Computed values

transition-state theory on optB88-vdW//r²SCAN+rVV10 (no better than guessing on published processes) run on bare TiN(100) versus amorphous Si3N4 with 4.3 NH2 and 4.3 NH per nm², initial uptake of (benzene)(1,3-cyclohexadiene)ruthenium after the inhibitor bis(dimethylamino)dimethylsilane (100 Pa; a full layer wherever it stays), precursor at 10 Pa (remark: r2SCAN+rVV10 missed its lab check on sticking probabilities; first steps on ideal surfaces, not a film's selectivity; one patch of a glass that a learned potential made; the limits are for a further step that takes 1 s or no time; the slab has a lower form; this approach missed its lab check on selectivity; uptake on Si3N4 may be too low; uptake on TiN(100) is rough) finished: log₁₀ of uptake rate on TiN(100) over Si3N4 (lower limit, 150 °C) = -4.0, log₁₀ of uptake rate on TiN(100) over Si3N4 (lower limit, 250 °C) = -3.4, log₁₀ of uptake rate on TiN(100) over Si3N4 (lower limit, 350 °C) = 9.5, upper estimate of the log10 relative uptake rate, TiN (100) versus Si3N4, at 150 °C = 1.4, upper estimate of the log10 relative uptake rate, TiN (100) versus Si3N4, at 250 °C = 3.7, upper estimate of the log10 relative uptake rate, TiN (100) versus Si3N4, at 350 °C = 16.9